DFT results

[r2SCAN] Ti₃Tc₂Sn (space group No. 123): ratio of the second-largest to the largest principal plasma energy = 1, solar-weighted absorptance of a planar surface = 42 %, luminous transmittance in daylight (200 nm film) = 0.00 %, localised surface plasmon Q factor (−ε1/ε2) for 555 nm light = 0.00, reflectivity R(λ = 555 nm) = 59 %, reflectance difference between polarizations at 555 nm = 1 points
[r2SCAN+rVV10] Ti₄CO₅ (space group No. 12): ratio of the second-largest to the largest principal plasma energy = 0.83, solar-weighted absorptance of a planar surface = 65 %, luminous transmittance in daylight (10 nm film) = 71 %, localised surface plasmon Q factor (−ε1/ε2) for 633 nm light = 0.00, reflectivity R(λ = 633 nm) = 19 %, reflectance difference between polarizations at 633 nm = 12 points
[r2SCAN] LaMgCu₂ (space group No. 194): ratio of the second-largest to the largest principal plasma energy = 1, solar-weighted absorptance of a planar surface = 38 %, luminous transmittance in daylight (10 nm film) = 34 %, localised surface plasmon Q factor (−ε1/ε2) for 633 nm light = 0.54, reflectivity R(λ = 633 nm) = 65 %, reflectance difference between polarizations at 633 nm = 8 points
[r2SCAN] L21 Co₂MnAl: ratio of the second-largest to the largest principal plasma energy = 1, solar-weighted absorptance of a planar surface = 49 %, luminous transmittance in daylight (10 nm film) = 23 %, localised surface plasmon Q factor (−ε1/ε2) for 633 nm light = 0.00, reflectivity R(λ = 633 nm) = 44 %, reflectance difference between polarizations at 633 nm = 0 points
[r2SCAN] ZrCu5 (space group F-43m): ratio of the second-largest to the largest principal plasma energy = 1, solar-weighted absorptance of a planar surface = 38 %, luminous transmittance in daylight (10 nm film) = 22 %, localised surface plasmon Q factor (−ε1/ε2) for 633 nm light = 0.16, reflectivity R(λ = 633 nm) = 61 %, reflectance difference between polarizations at 633 nm = 0 points
[r2SCAN] maslovite (BiPtTe): ratio of the second-largest to the largest principal plasma energy = 1, solar-weighted absorptance of a planar surface = 45 %, luminous transmittance in daylight (200 nm film) = 0.00 %, localised surface plasmon Q factor (−ε1/ε2) for 555 nm light = 0.00, reflectivity R(λ = 555 nm) = 52 %, reflectance difference between polarizations at 555 nm = 0 points
[r2SCAN] Ta3WB4 (space group Amm2): ratio of the second-largest to the largest principal plasma energy = 0.92, solar-weighted absorptance of a planar surface = 41 %, luminous transmittance in daylight (200 nm film) = 0.00 %, localised surface plasmon Q factor (−ε1/ε2) for 555 nm light = 0.05, reflectivity R(λ = 555 nm) = 55 %, reflectance difference between polarizations at 555 nm = 7 points
[r2SCAN] W₂Si (space group No. 70): ratio of the second-largest to the largest principal plasma energy = 0.83, solar-weighted absorptance of a planar surface = 40 %, luminous transmittance in daylight (10 nm film) = 22 %, localised surface plasmon Q factor (−ε1/ε2) for 633 nm light = 0.00, reflectivity R(λ = 633 nm) = 56 %, reflectance difference between polarizations at 633 nm = 3 points
[r2SCAN] hexagonal Laves phase ScFe₂ (space group No. 194): ratio of the second-largest to the largest principal plasma energy = 1, solar-weighted absorptance of a planar surface = 42 %, luminous transmittance in daylight (10 nm film) = 21 %, localised surface plasmon Q factor (−ε1/ε2) for 633 nm light = 0.00, reflectivity R(λ = 633 nm) = 57 %, reflectance difference between polarizations at 633 nm = 2 points
[r2SCAN] Zr₆Sn₂O (space group No. 128): ratio of the second-largest to the largest principal plasma energy = 0.92, solar-weighted absorptance of a planar surface = 43 %, luminous transmittance in daylight (200 nm film) = 0.00 %, localised surface plasmon Q factor (−ε1/ε2) for 555 nm light = 0.00, reflectivity R(λ = 555 nm) = 49 %, reflectance difference between polarizations at 555 nm = 5 points
[r2SCAN+rVV10] antiperovskite Nd₃InC: ratio of the second-largest to the largest principal plasma energy = 1, solar-weighted absorptance of a planar surface = 51 %, luminous transmittance in daylight (200 nm film) = 0.00 %, localised surface plasmon Q factor (−ε1/ε2) for 555 nm light = 0.00, reflectivity R(λ = 555 nm) = 49 %, reflectance difference between polarizations at 555 nm = 0 points
[r2SCAN] Sc₃AsTe₂ (space group No. 166): ratio of the second-largest to the largest principal plasma energy = 1, solar-weighted absorptance of a planar surface = 61 %, luminous transmittance in daylight (10 nm film) = 46 %, localised surface plasmon Q factor (−ε1/ε2) for 633 nm light = 0.00, reflectivity R(λ = 633 nm) = 33 %, reflectance difference between polarizations at 633 nm = 8 points